Simulation summary

In [P4132], (001) surface, 6.0 Å film by r2SCAN+rVV10 → surface energy per unit area 0.49 J/m2 [experiment: In (phase not stated): mean surface energy 0.674 J/m² (high temperature, printed temperature unit doubtful)]
VPd$_{3}$(0001) slab [P6$_{3}$/mmc, No. 194], 4.4 Å slab by HSE06 (remark: doubtful: it includes the strain energy of another functional's geometry) → surface energy per unit area 1.29 J/m2
Co$_{3}$Si(100) slab [Pmmn, No. 59], 7.9 Å slab by r2SCAN → surface energy per unit area 1.75 J/m2
SrSbS$_{2}$I(110) slab [P2$_{1}$/m, No. 11], 12.6 Å slab by SOGGA (remark: doubtful: it includes the strain energy of another functional's geometry) → surface energy per unit area 0.18 J/m2